DFT results

Formula  Symmetry  Case  Method  Result
Ta3Nb3CN5  Cm  -1.6% equibiaxial strain in (001)  PBEsol  maximum distance from N to its first-shell neighbors 2.216 Å; perpendicular strain ε_⊥ along the (001) normal 1.098 %
B4N3P  Pmm2  -  PBEsol  maximum distance from N to its first-shell neighbors 1.648 Å
HfZr3CN3  Amm2  -  PBEsol  maximum distance from N to its first-shell neighbors 2.327 Å
Ti4VCN4  Immm  -  r2SCAN  maximum distance from N to its first-shell neighbors 2.149 Å
Co3Ni3Cd2N2  Pmmm  +1.5% strain applied along the [100] axis  PBEsol  maximum distance from N to its first-shell neighbors 1.917 Å; mean transverse normal strain -0.431 %
ZrNb5N6  Cmmm  9 GPa  r2SCAN  maximum distance from N to its first-shell neighbors 2.302 Å; (V − V_0)/V_0 -2.781 %
ordered Ga0.25Al0.75N  Pm  -2% equibiaxial strain in (010)  PBEsol  maximum distance from N to its first-shell neighbors 1.937 Å; perpendicular strain ε_⊥ along the (010) normal 1.434 %
GaBN2  Pmm2  4.5 GPa  r²SCAN+rVV10  maximum distance from N to its first-shell neighbors 1.548 Å; (V − V_0)/V_0 -7.936 %
BN  Fmm2  +1.2% equibiaxial strain in (010)  rev-vdW-DF2  maximum distance from N to its first-shell neighbors 1.467 Å; perpendicular strain ε_⊥ along the (010) normal 0.091 %
Na3BN2  P21/c  -0.8% biaxial strain in the (100) plane  r2SCAN  maximum distance from N to its first-shell neighbors 1.347 Å
ordered In0.625Al0.375N  C2/m  +1% equibiaxial strain in (010)  r2SCAN  maximum distance from N to its first-shell neighbors 2.352 Å; perpendicular strain ε_⊥ along the (010) normal -0.557 %
beta-NaFeO2-type ZnGeN2  -  +1% equibiaxial strain in (001)  PBE  maximum distance from N to its first-shell neighbors 2.084 Å; perpendicular strain ε_⊥ along the (001) normal -0.478 %
Sc2AlGa3N6  Cm  at 6 GPa  PBE  maximum distance from N to its first-shell neighbors 2.188 Å; (V − V_0)/V_0 -7.498 %
InGa2Al3N6  Cm  -0.5% strain applied along the [001] axis  r2SCAN  maximum distance from N to its first-shell neighbors 2.153 Å; mean transverse normal strain 0.105 %
ZnGa6SiN8  Pm  6 GPa  PBEsol  maximum distance from N to its first-shell neighbors 2.071 Å; (V − V_0)/V_0 -2.895 %
α-NaH2N  Fddd  +4.5% strain applied along the [001] axis  PBEsol  maximum distance from N to its first-shell neighbors 1.035 Å